Calculated properties

crystal	symmetry	theory	enthalpy of formation [eV atom⁻¹]
Ca3HgTe6Zn2	P3m1, No. 156	DFT-PBEsol	-0.8